When the reaction Si-O + HCl → Si-Cl + H-O of one molecule with one Si-O bond in Si40O70 model of amorphous SiOₓ with x = 1.75 (at one 1.64 Å bond picked for a low product, with the attacked Si bonded to 3 O and 1 Si, and the leaving O to 2 Si at an angle of 139° to the bond, at the transition state) is calculated with r²SCAN+rVV10 (remark: the glass is a bond-switching model), the Bader charge on Si at the site of attack is 2.21 e, the Bader charge of the leaving oxygen is -1.53 e, the AIM charge on the chlorine atom from the reactant molecule is -0.67 e and the net Bader charge on the transferring H is 0.61 e. We ran rev-vdW-DF2//r²SCAN+rVV10 on the etch step (*O)2SiF2 + HCl(g) + NH3(g) → (*O)SiClF2 + *OH + NH3(g) (HCl breaking the Si-O back bond, with NH3 as the proton's relay; once the site has reacted with 1 HF) on (101)-oriented α-cristobalite SiO2 with 4.9 single surface silanol groups per square nanometer (1.63 nm² cell) (remark: not checked against measurements; a proton is already shared or passed in the adsorbed state) and found that its E_coads (both molecules before reaction, negative when bound) is -1.84 eV. When the Ti-O pair (Ti_Hf–O_i) in polar orthorhombic hafnium dioxide (Pca2_1) (charge +1, spin 1/2, about C1 symmetry, nucleus: O with 1 O at 1.31 Å, 1 Ti at 2.16 Å and 1 Hf at 2.22 Å, part of the defect and with the most spin) is calculated with PBEsol on HSE06 geometries (remark: this charge is never the stable one; the electron may be partly the host's own; the sign means little, as η is near 1), the ¹⁷O CQ is -12.5 MHz. We ran r²SCAN+rVV10 on TMSCl adsorbed on the clean Nb(110) surface (coverage 0.81 per nm², intact) (remark: this method missed its lab check; at best metastable, as a reacted form is lower in r2SCAN+rVV10) and found that its E_ads (negative for stable adsorption) is -0.85 eV. When decomposition of adsorbed IrCl(CO)3 to adsorbed IrCl(CO)2 and adsorbed CO on Ir(111) with 21.3 preadsorbed B atoms per nm² (1.03 nm² cell) is calculated with harmonic transition-state theory on RPBE//rev-vdW-DF2 (remark: the barrier may be too high, as the path starts above the reactants' lowest state; the search may have missed a lower arrangement of the layer; may be too fast, as any rise to the separated fragments isn't counted), the log10 of the probability of reaction per surface impingement from the gas at 300 °C is -2.7. We ran r2SCAN on NbAl3 (I4/mmm) (D022 structure, in compression along [001], other stresses relaxed) and found that its smallest niobium–aluminum separation at maximum stress between atoms that were neighbours at zero strain is 2.72 angstrom, its longest Nb-Al distance at maximum stress among pairs that are neighbours in the undeformed lattice is 2.83 angstrom, its shortest interatomic distance d(Al–Al) at the highest stress for pairs that were neighbours before straining is 2.72 angstrom and its max. Al-Al interatomic distance at max. stress (zero-strain neighbor list) is 2.83 angstrom. When one Kr atom on free-standing monolayer 1H-MoS2 with a hole of one ring (three Mo and three S columns) (in its physisorption well) is calculated with HSE06-D3(BJ) on r²SCAN+rVV10 geometries, the theoretical band gap at Γ for a periodic sheet of 72 atoms is 0.59 eV. We ran transition-state theory on PBEsol on a single Pd adatom at an A step (with a square microfacet) of Pt(111) (remark: the same calculation in r2SCAN+rVV10 missed its lab check on barriers) and found that its interlayer mass-transport rate per path, hopping mechanism, downward, at 25 °C is 3900 s⁻¹, its interlayer mass-transport rate per path, hopping mechanism, downward, at 100 °C is 220000 s⁻¹, its interlayer mass-transport rate per path, hopping mechanism, downward, at 250 °C is 2.2e+07 s⁻¹ and its interlayer mass-transport rate per path, hopping mechanism, downward, at 400 °C is 2.9e+08 s⁻¹. When a bilayer of H-WSTe (Te-W-S from the bottom) on H-WSTe (S-W-Te from the bottom) in AbA BcB stacking (sites lettered from the bottom, anions in capitals) is calculated with HSE06 on r²SCAN+rVV10 geometries (remark: not checked against measurements), the theoretical band gap is 1.55 eV. We ran r²SCAN+rVV10 on Nb adatom on a free-standing 1T-ZrS2 monolayer with a nearest-neighbour S divacancy across the layer, one vacancy in the top and one in the bottom face (remark: not checked against measurements; the empty opening is metastable) and found that its through-plane migration barrier across the sheet from the landing site is 1.65 eV. We ran r²SCAN+rVV10//rev-vdW-DF2 on dissociation of adsorbed RuO4 into RuO3* and O* on the Ru/Si-terminated (110) surface of CsCl-type RuSi at an O precoverage of 12.3 nm⁻² (0.97 nm² cell) (remark: the same calculation in rev-vdW-DF2 missed its lab check on clean surfaces' barriers; the layer has a lower arrangement that the search missed; the barrier may be too high, as the path starts above the reactants' lowest state; the surface itself rearranges; the layer rearranges into a higher form than its reference, and a lower one may exist; the search may have missed a lower arrangement of the layer; may include a further rebuilding of the surface; any barrier to entering the layer is left out; an earlier saddle may be higher) and found that its transition-state energy relative to the gas-phase reactant is -4.95 eV. We ran HSE06 on interstitial O atom in the vicinity of the a-Al2O3/a-InGaZn4O7 interface (4.4 Å into the amorphous Al2O3 from interface 1, bonded to 3 Al at charge +2, bonded to 4 Al at charge -2) (remark: one site in one model; the glass itself may hold the carrier; includes a wider rearrangement of the stack; the defect moves or rebonds away from this site; not converged with the cell's size; its depth differs with its charge; this method missed its lab check; includes rebonding) and found that its ΔQ (+2/+1) is 16.5 amu^½ Å. We ran r²SCAN ΔSCF on r²SCAN+rVV10 geometries on an N atom (bonded to 2 C and W, and to Mo of the surface) of intact adsorbed W(NtBu)2(NMe2)2 on bare Mo(110) (coverage 0.65 per nm²) (remark: not checked against measurements; partly dissociated, with a bond stretched by over 18%; at best metastable, as a reacted form is lower) and found that its core-level N 1s binding-energy shift (relative to N bonded to 2 C and W in gaseous W(NtBu)2(NMe2)2, after adding the adsorbate-free surface's work function) is -0.55 eV, its initial-state part of the N 1s shift (relative to N bonded to 2 C and W in gaseous W(NtBu)2(NMe2)2, after adding the adsorbate-free surface's work function) is 1.55 eV and its final-state (screening) part of the N 1s shift (relative to N bonded to 2 C and W in gaseous W(NtBu)2(NMe2)2, after adding the adsorbate-free surface's work function) is -2.10 eV. We ran PBEsol on HSE06 geometries on Au on Si's site next to interstitial vanadium (V, which isn't a vacancy) in diamond cubic Si (Fd-3m) (charge -1, spin 3/2, about C3v symmetry, nucleus: V with 9 Si at 2.49 to 2.72 Å and 1 Au at 2.61 Å, part of the defect and with the most spin) (remark: not checked against measurements; sensitive to the k-mesh) and found that its ⁵¹V quadrupolar coupling constant is 1.43 MHz. When interstitial Li (Li_i) in antimonselite (antimony(III) selenide) is calculated with DD-RSH-CAM (remark: this charge state isn't settled), the r_min(Li–Se), charge state q = -1 is 2.43 angstrom. When the reaction AlCl3 → AlCl2* + Cl* (dissociative adsorption) on bare Cu(111) facet (0.88 nm² cell) is calculated with r²SCAN+rVV10 (remark: the saddle covers only part of the step), the net Bader charge of the reacting Al atom at the saddle point is 1.98 e and the net Bader charge of the reacting Cl atom at the saddle point is -0.54 e. When a C atom (in C4H10Al; bonded to 3 H and C; one of 2 alike) of reacted AlEt3 (split into C4H10Al (on Ge) and C2H5 (on Ge)) on clean Ge(100)-p(2×2) with buckled dimers (coverage 0.78 per nm²) is calculated with r²SCAN+rVV10 (remark: other products may be lower), the C–H bond length is 1.09 angstrom, the bonded C–C distance is 1.53 angstrom and the vertical distance above the highest heavy atom of the adsorbate-free surface is 1.8 angstrom. We ran RPBE on iridium dioxide (IrO2) (P4_2/mnm) (rutile-type structure, in shear on (110) along [001], other stresses relaxed) and found that its shear stress (true) at 1.4% applied shear strain is 1.52 GPa, its shear stress (true) at 3.5% applied shear strain is 3.80 GPa, its shear stress (true) at 7% applied shear strain is 7.53 GPa, its shear stress (true) at 10.5% applied shear strain is 11.2 GPa, its shear stress (true) at 14% applied shear strain is 14.6 GPa and its shear stress (true) at 17.5% applied shear strain is 17.7 GPa. When the N-Te pair (N_P–Te_P) in zinc-blende gallium(III) phosphide (F-43m) (charge +1, atom: N with 4 Ga at 2.01 to 2.07 Å, part of the defect) is calculated with PBEsol ΔSCF on r²SCAN geometries (remark: such values missed their lab check; one k-point can split like atoms by about 0.3 eV), the N 1s core-level shift with respect to N_P in the 0 charge state is 0.31 eV. We ran HSE06 on interstitial O near the interface of SiO2 on the polar faces of GaN (0.8 Å into the amorphous SiO2 from interface 1, the Ga face, (0001), of GaN against SiO2, bonded to 2 Ga + 1 Si at charge +1, bonded to 1 Ga + 1 Si at charge -2) (remark: one site in one model; a metastable level; the defect moves or rebonds away from this site; this method missed its lab check) and found that its trap energy ET − EV for the 0/-1 transition, with respect to the GaN valence band is 2.19 eV, its (0/-1) charge transition level below the CBM of GaN is 1.02 eV, its thermodynamic transition level ε(0/-1) relative to the valence band maximum of amorphous SiO2 is 3.23 eV, its thermodynamic transition level (0/-1), energy below the conduction band minimum of amorphous SiO2 is 4.24 eV, its trap energy ET − EV for the -1/-2 transition, with respect to the GaN valence band is 1.92 eV and its (-1/-2) charge transition level below the CBM of GaN is 1.29 eV. When a vacancy of Sc next to interstitial H in cubic Sc2O3 (Ia-3) (charge 0, C1 symmetry, local vibrational mode: the highest of 4, mainly a stretch of O-H) is calculated with r2SCAN, the mode kinetic energy fraction on the defect H is 0.94, the modal KE fraction (O neighbour, 0.98 Å from defect H) is 0.06 and the tilt of the defect H atom's oscillation direction away from ⟨111⟩ is 10 degrees. When the exit-channel complex of the gas-phase silylation Mo(N(CH3)2)4 + SiH2Cl2 ⟶ Mo(N(CH3)2)3(SiHCl2) + HN(CH3)2 (singlet) is calculated with ωB97X-D3(BJ), the Mo-N internuclear distance for the bond broken in going from reactants to products is 2.40 angstrom, the MBO of the Mo–N bond that breaks in the reaction is 0.34, the H-Si internuclear distance for the bond broken in going from reactants to products is 2.98 angstrom, the MBO of the H–Si bond that breaks in the reaction is 0.00, the separation of the molybdenum and silicon atoms between which the reaction forms a bond is 2.44 angstrom and the Mo–Si Mayer BO (bond made in the reaction) is 1.05. We ran HSE06 on Al on Si's site next to interstitial H in ZrSiO4 (I41/amd) (charge +1, spin 1/2, about C1 symmetry, nucleus: Al with 4 O at 1.68 to 1.81 Å, part of the defect, 1.81 Å from the atom with the most spin) (remark: the isotropic part lacks core polarization) and found that its a_iso(²⁷Al) is -21.1 MHz and its ²⁷Al dipolar hyperfine coupling b (A∥ = a_iso + 2b) is 1.48 MHz. When the band of the bend of OH bonded to In and Zr (the lower in wavenumber of 2 such; one mode per cell) at the reacting site before the step O-ZrCl3* + H2O → O-ZrCl2(OH)* + HCl (earlier: ZrCl4 binds at O-H and loses Cl as HCl) on a-InGaZnO4 with 6.9 surface OH sites per nm² (1.2 nm² cell) is calculated with r²SCAN+rVV10 (remark: not checked against measurements; one small patch, and a learned potential made the glass; other bonds also changed, which the equation doesn't show), the out-of-plane IR intensity per cell is 50 km/mol. We ran r2SCAN on the Be-H pair (Be_B–H_i) in zinc-blende boron monoarsenide (charge 0, Cs symmetry, local vibrational mode: the highest of 5, mainly a stretch of Be-H) and found that its H→D isotope shift of the defect's harmonic vibrational frequency is -497.5 1/cm and its harmonic frequency ratio r = ω(H)/ω(D) for deuterium substitution of the defect's hydrogen is 1.363. When the Te recoil in antimony tritelluride (Sb2Te3) (tetradymite structure, bonded to 3 Sb, 140-atom cell at 0 K, at r2SCAN+rVV10's lattice, kicked about 3° off [000-1], 121° from pointing at a bonded neighbour, on a line that passes 2.2 Å from the Sb atom 4.8 Å ahead, one trajectory after a recoil of 10.9 eV) is calculated with HSE06 on r²SCAN geometries (remark: not checked against measurements), the stored energy E_stored of the displacement damage after structural relaxation is 2.42 eV. When an O atom (bonded to 1 Si at 1.60 Å and 1 Ti at 1.82 Å with an angle of 155°; bonded to the added Ti; 3.8 Å into the amorphous SiO2 from the electrode's outer plane) at Ti on Si's site (2.6 Å into the amorphous SiO2 from the electrode's outer plane) in a stack of amorphous SiO2 between Ru(0001) electrodes with 1.1 more O per nm² is calculated with r2SCAN (remark: one small model of the interface), the topological (Bader) charge of O in the ground state is -1.45 e and the number of electrons gained by the core-ionized atom in bands within ~1 eV of EF is 0.00. We ran r²SCAN+rVV10 on monolayer MoSe2 with an adsorbed Pt_4 cluster (lowest heaped or upright form) and found that its closest Pt···Pt contact within the cluster is 2.54 angstrom, its shortest distance to a surface Se atom is 2.32 angstrom, its Bader charge transfer from the cluster to the support (positive when the cluster loses electrons) is -0.24 e, its sum of the Hirshfeld spin moments of the cluster atoms is 1.8 μ_B and its adhesion energy of the cluster to the support, without cluster relaxation energy (positive = attractive) is 4.50 eV. We ran DD-PBE0 on HSE06 geometries on the Al-H pair (Al_Ti–H_i) in rutile titania (P4_2/mnm) (charge -1, spin 1/2, about C1 symmetry, nucleus: O with 3 Ti at 1.87 to 2.03 Å, 2.03 Å from the atom with the most spin, the lower in isotropic coupling's size of 2 such) (remark: the sign means little, as η is near 1) and found that its ¹⁷O CQ is 1.25 MHz. When the aqueous conversion of [Pb(HPO4)(H2O)4] (roughly square pyramidal, singlet, ligand bound by 1 phosphoryl O, protonated at phosphoryl O) to [Pb(HPO4)(H2O)3] (pyramidal, with the ion at the apex, singlet, ligand bound by 1 phosphoryl O, protonated at phosphoryl O) (balanced by liquid water; ligand, in any protonation state: phosphate) is calculated with r²SCAN-D4/SMD//B3LYP-D4 with no outer waters (remark: not checked against measurements), the standard Gibbs energy change (ΔG°, 25 °C) is -9.4 kJ/mol. We ran B3LYP-D4/C-PCM with no outer waters on aqueous [Ba(H2SiO4)(H2O)8] (distorted capped square antiprismatic, singlet, ligand bound by 1 O, protonated at O ×2; ligand, in any protonation state: silicate) and found that its Ba-O(ligand) coordination bond length is 2.719 angstrom, its shortest Ba–OH2 bond length is 2.804 angstrom and its longest Ba–O(H2O) bond is 2.964 angstrom. When single S atom on free-standing 1L h-BN with a one-ring hexavacancy is calculated with r²SCAN+rVV10 (remark: r2SCAN+rVV10 missed the one such barrier measured; the atom falls into the opening, which then holds it; leaving the opening costs more), the through-sheet diffusion barrier measured from the landing position is 0.00 eV.